DFT results

Crystal & System & Functional & Result \\
\hline
gaseous CCl2Br2⁻ & doublet, anion of: dibromodichloromethane & ωB97X-D3(BJ) & Hirshfeld atomic charge of C -0.10 e; partial charge per Cl atom (Hirshfeld) -0.10 e; algebraically smallest Hirshfeld charge of an individual bromine atom -0.60 e; max. Hirshfeld charge on one Br atom -0.11 e; spin population (Hirshfeld) of the carbon atom 0.46; Hirshfeld N$_{α}$ − N$_{β}$ for each Cl atom 0.07 \\
gaseous CI⁻ & triplet, anion of: iodomethylidyne radical & ωB97X-D3(BJ) & Hirshfeld atomic charge of C -0.56 e; Hirshfeld atomic charge of I -0.44 e; spin population (Hirshfeld) of the carbon atom 1.79; spin population (Hirshfeld) of the iodine atom 0.20 \\
gaseous CBr⁺ & singlet, cation of: bromomethylidyne radical & ωB97X-D3(BJ) & Hirshfeld atomic charge of C 0.33 e; Hirshfeld atomic charge of Br 0.67 e \\
gaseous CHClI⁺ & singlet, cation of: chloroiodomethyl radical & ωB97X-D3(BJ) & Hirshfeld atomic charge of C 0.10 e; Hirshfeld atomic charge of H 0.13 e; Hirshfeld atomic charge of Cl 0.29 e; Hirshfeld atomic charge of I 0.48 e \\
gaseous CFCl2I & name: dichlorofluoroiodomethane & ωB97X-D3(BJ) & Hirshfeld atomic charge of C 0.06 e; Hirshfeld atomic charge of F -0.07 e; partial charge per Cl atom (Hirshfeld) -0.01 e; Hirshfeld atomic charge of I 0.04 e \\
gaseous CO⁺ & doublet, cation of: carbon monoxide & ωB97X-D3(BJ) & Hirshfeld atomic charge of C 0.80 e; Hirshfeld atomic charge of O 0.20 e; spin population (Hirshfeld) of the carbon atom 0.99; spin population (Hirshfeld) of the oxygen atom 0.01 \\
gaseous CHFI & name: fluoroiodomethyl radical & ωB97X-D3(BJ) & Hirshfeld atomic charge of C -0.03 e; Hirshfeld atomic charge of H 0.06 e; Hirshfeld atomic charge of F -0.07 e; Hirshfeld atomic charge of I 0.04 e; spin population (Hirshfeld) of the carbon atom 0.68; spin population (Hirshfeld) of the hydrogen atom 0.05 \\
gaseous HNC & name: hydrogen isocyanide & ωB97X-D3(BJ) & Hirshfeld atomic charge of C -0.06 e; sum of Hirshfeld atomic charges in the NH group 0.06 e \\
gaseous CH2ClBr⁻ & doublet, in loosely held pieces, anion of: bromochloromethane & ωB97X-D3(BJ) & Hirshfeld atomic charge of C -0.13 e; partial charge per H atom (Hirshfeld) 0.04 e; Hirshfeld atomic charge of Cl -0.09 e; Hirshfeld atomic charge of Br -0.86 e; spin population (Hirshfeld) of the carbon atom 0.73; Hirshfeld N$_{α}$ − N$_{β}$ for each H atom 0.04 \\
gaseous CF2I⁺ & singlet, cation of: difluoroiodomethyl radical & ωB97X-D3(BJ) & Hirshfeld atomic charge of C 0.31 e; partial charge per F atom (Hirshfeld) 0.09 e; Hirshfeld atomic charge of I 0.51 e \\
gaseous CClBr2I⁻ & doublet, anion of: dibromochloroiodomethane & ωB97X-D3(BJ) & Hirshfeld atomic charge of C -0.12 e; Hirshfeld atomic charge of Cl -0.10 e; partial charge per Br atom (Hirshfeld) -0.12 e; Hirshfeld atomic charge of I -0.53 e; spin population (Hirshfeld) of the carbon atom 0.39; spin population (Hirshfeld) of the chlorine atom 0.06 \\
gaseous CO & name: carbon monoxide & ωB97X-D3(BJ) & Hirshfeld atomic charge of C 0.10 e; Hirshfeld atomic charge of O -0.10 e \\
gaseous CHBrI & name: bromoiodomethyl radical & ωB97X-D3(BJ) & Hirshfeld atomic charge of C -0.13 e; Hirshfeld atomic charge of H 0.06 e; Hirshfeld atomic charge of Br 0.01 e; Hirshfeld atomic charge of I 0.05 e; spin population (Hirshfeld) of the carbon atom 0.66; spin population (Hirshfeld) of the hydrogen atom 0.04 \\
gaseous H2CS⁺ & doublet, cation of: thioformaldehyde & ωB97X-D3(BJ) & Hirshfeld atomic charge of C 0.12 e; Hirshfeld atomic charge of S 0.56 e; partial charge per H atom (Hirshfeld) 0.16 e; spin population (Hirshfeld) of the carbon atom 0.01; spin population (Hirshfeld) of the sulfur atom 0.91; Hirshfeld N$_{α}$ − N$_{β}$ for each H atom 0.04 \\
gaseous CHCl2Br & name: bromodichloromethane & ωB97X-D3(BJ) & Hirshfeld atomic charge of C -0.01 e; Hirshfeld atomic charge of H 0.07 e; partial charge per Cl atom (Hirshfeld) -0.02 e; Hirshfeld atomic charge of Br -0.01 e \\
gaseous C(OH) & name: hydroxocarbon & ωB97X-D3(BJ) & Hirshfeld atomic charge of C -0.10 e; q$_{Hirshfeld}$(OH) 0.10 e; spin population (Hirshfeld) of the carbon atom 0.83; Hirshfeld spin population on the hydroxo ligand 0.17 \\